Crystal & Case & Method & Remark & ¹⁷O quadrupolar coupling constant C_Q [MHz] \\
\hline
amorphous InGaZnO4 (cooled at 270 K/ps) & O atom (bonded to 1 In and 2 Ga; 2.81 Å from the defect) at interstitial H (charge -1; as a hydroxyl; nearest metals Ga at 2.2 Å, In at 2.6 Å, In at 2.6 Å, Zn at 2.9 Å and In at 3.4 Å) & LAK on r²SCAN geometries & such values missed their lab check; a learned potential made the glass; it may ionize in a larger cell; metals trap two of the electrons, and in HSE06 such forms are almost never as stable as charge +1 & 5.76 \\